DFT results

Calculations on Al substituting for Sn in TiSnS4 (Pnc2) (1 in 4) with PBEsol yield a ΔE_sub of -1.20 eV.